Simulation summary

r2SCAN gives In3IrSc4 (P4/mmm) a plasma frequency of 3.25 eV, a rms Fermi velocity of 4.28 ×10⁵ m/s, a resistivity times mean free path of 22.2 ×10⁻¹⁶ Ω m², a lowest plasma frequency of 2.42 eV, a highest plasma frequency of 3.59 eV and a resistivity times mean free path along best axis of 19.0 ×10⁻¹⁶ Ω m².
r2SCAN gives Ga4Mg8Ca (I4/mmm) a plasma frequency of 5.74 eV, a rms Fermi velocity of 8.52 ×10⁵ m/s, a resistivity times mean free path of 14.0 ×10⁻¹⁶ Ω m², a lowest plasma frequency of 4.70 eV, a highest plasma frequency of 7.40 eV and a resistivity times mean free path along best axis of 9.82 ×10⁻¹⁶ Ω m².
r2SCAN gives La2Zn6Ge3 (P-62m) a plasma frequency of 1.39 eV, a rms Fermi velocity of 3.68 ×10⁵ m/s, a resistivity times mean free path of 107 ×10⁻¹⁶ Ω m², a lowest plasma frequency of 1.28 eV, a highest plasma frequency of 1.59 eV and a resistivity times mean free path along best axis of 90.0 ×10⁻¹⁶ Ω m².
r2SCAN gives V6FeIr (Amm2) a plasma frequency of 3.84 eV, a rms Fermi velocity of 3.55 ×10⁵ m/s, a resistivity times mean free path of 13.8 ×10⁻¹⁶ Ω m², a lowest plasma frequency of 3.40 eV, a highest plasma frequency of 4.08 eV and a resistivity times mean free path along best axis of 12.9 ×10⁻¹⁶ Ω m².
r2SCAN gives Sn3ZnNi4Ca2 (P-4m2) a plasma frequency of 4.45 eV, a rms Fermi velocity of 4.96 ×10⁵ m/s, a resistivity times mean free path of 12.7 ×10⁻¹⁶ Ω m², a lowest plasma frequency of 3.65 eV, a highest plasma frequency of 4.81 eV and a resistivity times mean free path along best axis of 10.6 ×10⁻¹⁶ Ω m².
r2SCAN predicts that Fe3PtAl4 (Pmmm) has a plasma frequency of 3.32 eV, a rms Fermi velocity of 4.83 ×10⁵ m/s, a resistivity times mean free path of 23.0 ×10⁻¹⁶ Ω m², a lowest plasma frequency of 1.64 eV, a highest plasma frequency of 4.66 eV and a resistivity times mean free path along best axis of 12.8 ×10⁻¹⁶ Ω m².
r2SCAN gives SnAlAu4 (C2/m) a plasma frequency of 6.54 eV, a rms Fermi velocity of 10.6 ×10⁵ m/s, a resistivity times mean free path of 12.8 ×10⁻¹⁶ Ω m², a lowest plasma frequency of 5.90 eV, a highest plasma frequency of 7.09 eV and a resistivity times mean free path along best axis of 11.1 ×10⁻¹⁶ Ω m².
r2SCAN gives NbTi2ScN4 (P2/m) a plasma frequency of 6.39 eV, a rms Fermi velocity of 6.47 ×10⁵ m/s, a resistivity times mean free path of 8.17 ×10⁻¹⁶ Ω m², a lowest plasma frequency of 5.37 eV, a highest plasma frequency of 6.91 eV and a resistivity times mean free path along best axis of 7.26 ×10⁻¹⁶ Ω m².
r2SCAN predicts that Zn2Ag4MgLa (R-3m) has a plasma frequency of 5.35 eV, a rms Fermi velocity of 6.08 ×10⁵ m/s, a resistivity times mean free path of 11.9 ×10⁻¹⁶ Ω m², a lowest plasma frequency of 3.95 eV, a highest plasma frequency of 5.93 eV and a resistivity times mean free path along best axis of 10.0 ×10⁻¹⁶ Ω m².
r2SCAN gives Sn3Ni2La2 (Cmcm) a plasma frequency of 2.05 eV, a rms Fermi velocity of 2.86 ×10⁵ m/s, a resistivity times mean free path of 36.6 ×10⁻¹⁶ Ω m², a lowest plasma frequency of 1.74 eV, a highest plasma frequency of 2.28 eV and a resistivity times mean free path along best axis of 29.6 ×10⁻¹⁶ Ω m².
r2SCAN gives ZnMgCa2 (P4/mmm) a plasma frequency of 5.58 eV, a rms Fermi velocity of 6.92 ×10⁵ m/s, a resistivity times mean free path of 11.6 ×10⁻¹⁶ Ω m², a lowest plasma frequency of 5.24 eV, a highest plasma frequency of 5.74 eV and a resistivity times mean free path along best axis of 11.3 ×10⁻¹⁶ Ω m².
r2SCAN+rVV10 predicts that In3Sb (P63/mmc) has a plasma frequency of 5.19 eV, a rms Fermi velocity of 9.61 ×10⁵ m/s, a resistivity times mean free path of 18.8 ×10⁻¹⁶ Ω m², a lowest plasma frequency of 4.46 eV, a highest plasma frequency of 6.41 eV and a resistivity times mean free path along best axis of 13.6 ×10⁻¹⁶ Ω m².
r2SCAN gives Ni3ScGe2 (P63/mmc) a plasma frequency of 4.73 eV, a rms Fermi velocity of 4.65 ×10⁵ m/s, a resistivity times mean free path of 10.9 ×10⁻¹⁶ Ω m², a lowest plasma frequency of 2.80 eV, a highest plasma frequency of 5.44 eV and a resistivity times mean free path along best axis of 8.53 ×10⁻¹⁶ Ω m².
r2SCAN gives Al2Ag3Zr2 (Cmmm) a plasma frequency of 3.60 eV, a rms Fermi velocity of 4.63 ×10⁵ m/s, a resistivity times mean free path of 19.0 ×10⁻¹⁶ Ω m², a lowest plasma frequency of 2.56 eV, a highest plasma frequency of 4.14 eV and a resistivity times mean free path along best axis of 14.5 ×10⁻¹⁶ Ω m².
r2SCAN predicts that TbCo2B2 (I4/mmm) has a plasma frequency of 4.32 eV, a rms Fermi velocity of 5.47 ×10⁵ m/s, a resistivity times mean free path of 14.7 ×10⁻¹⁶ Ω m², a lowest plasma frequency of 3.86 eV, a highest plasma frequency of 5.13 eV and a resistivity times mean free path along best axis of 10.1 ×10⁻¹⁶ Ω m².
r2SCAN gives GaZn3Cu2 (C2/m) a plasma frequency of 7.22 eV, a rms Fermi velocity of 11.9 ×10⁵ m/s, a resistivity times mean free path of 11.7 ×10⁻¹⁶ Ω m², a lowest plasma frequency of 5.99 eV, a highest plasma frequency of 8.41 eV and a resistivity times mean free path along best axis of 9.06 ×10⁻¹⁶ Ω m².
r2SCAN predicts that Sc2MnRh9 (P4/mmm) has a plasma frequency of 3.88 eV, a rms Fermi velocity of 3.30 ×10⁵ m/s, a resistivity times mean free path of 12.4 ×10⁻¹⁶ Ω m², a lowest plasma frequency of 3.71 eV, a highest plasma frequency of 3.96 eV and a resistivity times mean free path along best axis of 12.1 ×10⁻¹⁶ Ω m².
r2SCAN gives AuPt3Pd12 (P4/mmm) a plasma frequency of 5.23 eV, a rms Fermi velocity of 3.43 ×10⁵ m/s, a resistivity times mean free path of 8.10 ×10⁻¹⁶ Ω m², a lowest plasma frequency of 4.78 eV, a highest plasma frequency of 5.43 eV and a resistivity times mean free path along best axis of 7.40 ×10⁻¹⁶ Ω m².
r2SCAN gives MoW5 (Cmmm) a plasma frequency of 6.99 eV, a rms Fermi velocity of 8.60 ×10⁵ m/s, a resistivity times mean free path of 9.22 ×10⁻¹⁶ Ω m², a lowest plasma frequency of 6.96 eV, a highest plasma frequency of 7.04 eV and a resistivity times mean free path along best axis of 9.12 ×10⁻¹⁶ Ω m².
r2SCAN predicts that Ca2Cu3Ga4 (Fmmm) has a plasma frequency of 5.22 eV, a rms Fermi velocity of 6.48 ×10⁵ m/s, a resistivity times mean free path of 12.7 ×10⁻¹⁶ Ω m², a lowest plasma frequency of 5.07 eV, a highest plasma frequency of 5.35 eV and a resistivity times mean free path along best axis of 12.4 ×10⁻¹⁶ Ω m².
r2SCAN gives Pt3Ni2La (P6/mmm) a plasma frequency of 3.77 eV, a rms Fermi velocity of 3.57 ×10⁵ m/s, a resistivity times mean free path of 13.5 ×10⁻¹⁶ Ω m², a lowest plasma frequency of 3.70 eV, a highest plasma frequency of 3.91 eV and a resistivity times mean free path along best axis of 12.0 ×10⁻¹⁶ Ω m².
r2SCAN predicts that ZrCu4Al8 (I4/mmm) has a plasma frequency of 3.90 eV, a rms Fermi velocity of 5.43 ×10⁵ m/s, a resistivity times mean free path of 19.3 ×10⁻¹⁶ Ω m², a lowest plasma frequency of 3.59 eV, a highest plasma frequency of 4.04 eV and a resistivity times mean free path along best axis of 18.7 ×10⁻¹⁶ Ω m².
r2SCAN gives Co3FeHf4 (I4/mmm) a plasma frequency of 4.11 eV, a rms Fermi velocity of 4.99 ×10⁵ m/s, a resistivity times mean free path of 15.3 ×10⁻¹⁶ Ω m², a lowest plasma frequency of 4.05 eV, a highest plasma frequency of 4.14 eV and a resistivity times mean free path along best axis of 15.0 ×10⁻¹⁶ Ω m².
r2SCAN gives V4CrSe8 (F-43m) a plasma frequency of 1.09 eV, a rms Fermi velocity of 1.15 ×10⁵ m/s, a resistivity times mean free path of 52.2 ×10⁻¹⁶ Ω m² and a spin polarisation of current of 100 %.